Computed values

Calculations on Y<sub>2</sub>Te<sub>3</sub> (yttrium(III) telluride) (space group C2/m, #12) with r2SCAN+D4 yield a mass density of 5.26 g/cc and an energy above the convex hull of competing phases of 61 meV/atom. Calculations on TiCo4Ni5 (space group Cmmm) with r²SCAN yield a mass density of 8.70 g/cc, a cohesive energy of 4.83 eV per atom and an electronic DOS g(E<sub>F</sub>) of 0.748 per eV per atom. With r2SCAN+rVV10, we obtain for InGeAsO6 (space group P-31c) a mass density of 6.36 g/cc, an energy above the convex hull of competing phases of -14 meV/atom and a cohesive energy of 4.75 eV per atom. With r2SCAN+rVV10, we obtain for CaRb<sub>2</sub>CsH<sub>5</sub> (space group Immm, #71) a mass density of 2.80 g/cc, an energy above the convex hull of competing phases of 12 meV/atom and a cohesive energy of 2.23 eV per atom. Calculations on TiHgTe<sub>2</sub> (space group P6<sub>3</sub>/mmc, #194) with r²SCAN yield a mass density of 7.04 g/cc, a cohesive energy of 3.02 eV per atom and an electronic DOS g(E<sub>F</sub>) of 0.31 per eV per atom. Measurements on Mo2Zr (Fd-3m) find a density of 8605 kg/m³ (C15 Laves, polycrystal, X-ray density). Calculations on C15 Mo<sub>2</sub>Zr with r²SCAN yield a mass density of 8.58 g/cc, an energy above the convex hull of competing phases of -106 meV/atom, a cohesive energy of 5.78 eV per atom and an electronic DOS g(E<sub>F</sub>) of 0.50 per eV per atom. Calculations on Ru3IrHTe8 (space group P-1) (no spin) with r²SCAN yield a mass density of 9.19 g/cc, a cohesive energy of 3.80 eV per atom and an electronic DOS g(E<sub>F</sub>) of 0.222 per eV per atom. With r²SCAN, we obtain for IrTiP (space group F-43m, #216) a mass density of 9.38 g/cc, an energy above the convex hull of competing phases of 68 meV/atom and a cohesive energy of 6.12 eV per atom. Calculations on AgSbO<sub>3</sub> (silver antimonate) (space group Pn-3, #201) with r²SCAN yield a mass density of 6.65 g/cc and an energy above the convex hull of competing phases of 51 meV/atom. With r²SCAN, we obtain for Cu2AsPS4 (space group Pmn21) a mass density of 3.37 g/cc, an energy above the convex hull of competing phases of 139 meV/atom and a cohesive energy of 3.40 eV per atom. Calculations on BaCu11Al2 (space group Ibam) with r²SCAN yield a mass density of 7.31 g/cc, an energy above the convex hull of competing phases of 24 meV/atom, a cohesive energy of 3.82 eV per atom and an electronic DOS g(E<sub>F</sub>) of 0.41 per eV per atom. Calculations on Al<sub>4</sub>NiBaSi<sub>2</sub> (space group R-3m, #166) with r²SCAN yield a mass density of 3.65 g/cc, a cohesive energy of 4.17 eV per atom and an electronic DOS g(E<sub>F</sub>) of 0.37 per eV per atom.